Calculated properties

In2MnS2Se2 in Cm, Bi-for-Mn substitution (Bi_Mn), 1-in-4 replacement by DFT-HSE06 → density of states within about 0.4 eV of the Fermi level 0.141 states/eV per atom, spin polarisation near the Fermi level -2.94 %, net spin moment of the cell 4.95 μB, largest spin moment on one atom 4.441 μB
Al5Mo in P6322, Sn-for-Mo substitution (Sn_Mo), 1-in-8 replacement by SG4 → density of states within about 0.4 eV of the Fermi level 0.319 states/eV per atom
A15 Nb3Pt, Gd-for-Nb substitution (Gd_Nb), 1-in-24 replacement by HISS → density of states within about 0.4 eV of the Fermi level 0.675 states/eV per atom, spin polarisation near the Fermi level -5.39 %, net spin moment of the cell 3.749 μB, largest spin moment on one atom 7.141 μB
MnPd6Ta in P4/mmm, Nb-for-Ta substitution (Nb_Ta), 1-in-4 replacement by BEEF-vdW → density of states within about 0.4 eV of the Fermi level 0.392 states/eV per atom, spin polarisation near the Fermi level 21.40 %, net spin moment of the cell 18.28 μB, largest spin moment on one atom 4.039 μB